GGA-PBEsol gives the band of the O-H stretch of OH bonded to Si (one mode per cell) at the reacting site before the step Ta-O-H* + HfCl4 → Ta-O-HfCl3* + HCl (earlier: TaCl5 binds at O-H and loses Cl as HCl, then H2O replaces the grafted group's Cl with OH, releasing HCl (four times)) on α-cristobalite SiO2(101) slab bearing 4.9 single silanols (≡Si-OH) per square nanometer of surface (computational cell 1.6 nm² in area) (remark: not checked against measurements) an I_IR per cell (E ⊥ surface) of 2.1 km/mol.

rev-vdW-DF2 predicts that the band of the Mo-O stretch of O bonded to Mo (the higher in wavenumber of 2 such; one mode per cell) at the reacting site after the step O-H* + MoOCl4 → O-MoOCl3* + HCl on hydroxylated (-111) face of monoclinic-phase HfO2 with singly coordinated OH at 2.3 nm⁻² and bridging OH at 2.3 nm⁻² (computational cell 1.3 nm² in area) (remark: not checked against measurements; other bonds also changed, which the equation doesn't show; the product may have lower forms) has an I_IR per cell (E ⊥ surface) of 74 km/mol.

GGA-PBEsol gives the band of the bend of OH bonded to two Zn (one mode per cell) at the reacting site before the step O-HfCl3* + H2O → O-HfCl2(OH)* + HCl (earlier: HfCl4 binds at O-H and loses Cl as HCl) on InGaZnO4 (amorphous, surface OH: 6.9 nm⁻²) (computational cell 1.2 nm² in area) (remark: not checked against measurements; one small patch, and a learned potential made the glass; other bonds also changed, which the equation doesn't show) an I_IR per cell (E ⊥ surface) of 8.0 km/mol.

rev-vdW-DF2 gives the band of the Si-O stretch of O bonded to two Al and Si (one mode per cell) at the reacting site after the step O-H* + Si(nPr)Cl3 → O-Si(nPr)Cl2* + HCl on hydroxylated α-Al2O3(0001) surface with 15.3 bridging OH groups per nm² (computational cell 1.4 nm² in area) (remark: not checked against measurements; the product may have lower forms) an I_IR per cell (E ⊥ surface) of 140 km/mol.

rev-vdW-DF2 predicts that the band of the scissor of NH2 bonded to Si (6 modes per cell) at the reacting site before the step N-H* + HfCl4 → N-HfCl3* + HCl on β-Si3N4(10-10) with 4.5 NH2 and 4.5 NH per nm² (1.3 nm² cell) (remark: not checked against measurements) has an I_IR per cell (E ⊥ surface) of 110 km/mol.

GGA-PBEsol predicts that the band of the Mo-Cl stretch of Cl bonded to Mo (one mode per cell) at the reacting site after the step MoO2Cl2 → MoO2Cl* + Cl* on bare platinum (111) substrate (computational cell 1.1 nm² in area) (remark: not checked against measurements; the product may have lower forms) has an I_IR per cell (E ⊥ surface) of 20 km/mol.

r2SCAN+rVV10 predicts that the band of the torsion of CH3 bonded to N (mixed with the skeletal bend at Hf bonded to two Ge and three N; 4 modes per cell) at the reacting site after the step Hf(NMe2)4 → Hf(NMe2)3* + NMe2* on Ge(100)-p(2×2) (clean, buckled dimers) (computational cell 1.3 nm² in area) (remark: not checked against measurements; the product may have lower forms) has an I_IR per cell (E ⊥ surface) of 4.5 km/mol.

GGA-PBEsol predicts that the band of the symmetric Ge-H stretch of GeH2 bonded to two Ge (one mode per cell) at the reacting site after the step Ge2H6(g) → Ge2H5* + H* (at the two atoms of one dimer (bare Si and bare Ge)) on otherwise H-passivated Si(001)-(2×1) surface (computational cell 2.4 nm² in area) (remark: not checked against measurements; the product may have lower forms) has an I_IR per cell (E ⊥ surface) of 13 km/mol.